Simulation summary

Calculations on Cu<sub>6</sub>PtNi [P-6m2] with PBEsol yield a volume of 11.8 Å³/atom. With PBE, we obtain for a neutral hafnium antisite on the tantalum site (HfTa) in HfTaN<sub>2</sub> [P-6m2] (36-atom simulation cell) a mean outward shift of the defect site's first shell of neighbours of 0.034 Å and a largest shift of a host atom of 0.037 Å. Calculations on the (100) surface of titanium orthosilicate (TiSiO<sub>4</sub>) [Cmmm] (d<sub>slab</sub> = 12.5 Å) with HSEsol yield an electron affinity of 6.04 eV. Calculations on a bromine atom occupying a tellurium lattice site (BrTe) (next to 3 Au and 1 In) in AuInTe<sub>2</sub> [R3m] (substitution level 1/14) with LDA (remark: doubtful: it includes the strain energy of another functional's geometry) yield a substitution energy of -0.30 eV. Calculations on a silicon atom occupying a gallium lattice site (SiGa) in gallium telluride (GaTe) [P-3m1] (substitution level 1/18) with PBE yield a substitution energy of 0.97 eV. Calculations on an arsenic atom occupying a tellurium lattice site (AsTe) (site 4 of 4) in a sheet of ordered W<sub>0.5</sub>Mo<sub>0.5</sub>Te<sub>2</sub> (x_As = 12.5%) with WC yield a work function of 4.32 eV. With PBEsol, we obtain for a (100)-oriented alpha-cristobalite silica surface [P4<sub>1</sub>2<sub>1</sub>2] (d<sub>slab</sub> = 10.1 Å) a mean distance to the nearest neighbour of 1.618 Å and a shortest distance between two atoms of 1.529 Å. Calculations on a neutral H interstitial in Zr2NbMoN4 [Pmm2] (32-atom cell) with r²SCAN yield a density of states within about 0.4 eV of the Fermi level of 0.321 states/eV per atom. Calculations on ordered Cd<sub>0.5</sub>Mg<sub>0.375</sub>Zn<sub>0.125</sub>Te [I-4m2] with PBE+rVV10L yield a hole mass (harmonic mean over directions) of 0.245 m_e. With PBEsol, we obtain for GeSi<sub>2</sub> [Imm2] a volume of 21.0 Å³/atom. With SCAN, we obtain for FeW [Pm-3m] a calculated band gap of 0.00 eV. With WC, we obtain for a (110)-oriented AgTaS<sub>3</sub> surface [Cmcm] (d<sub>slab</sub> = 13.0 Å) (remark: doubtful: it includes the strain energy of another functional's geometry) a surface energy of 1.00 J/m2. Calculations on a (100)-oriented h-TiAl<sub>2</sub> surface (d<sub>slab</sub> = 11.8 Å) with PW91 (remark: doubtful: it includes the strain energy of another functional's geometry) yield a surface energy of 1.69 J/m2. With PBEsol, we obtain for K6MnO4 [P63mc] a lattice constant a of 8.488 Å and a lattice constant c of 6.531 Å. Calculations on a cadmium atom occupying a gallium lattice site (CdGa) in ordered In<sub>0.5</sub>Ga<sub>0.25</sub>Al<sub>0.25</sub>N [I-4] (substitution level 1/4) with PBE (remark: doubtful) yield a calculated widest gap near the Fermi level of 0.527 eV. Experimentally, CsCl (Pm-3m) has an ionisation energy of 7.71 eV (photoelectric threshold). With HSE06@PBE, we obtain for the (110) surface of alpha-CsCl [Pm-3m] (17.3 Å film) an ionization potential of 6.43 eV.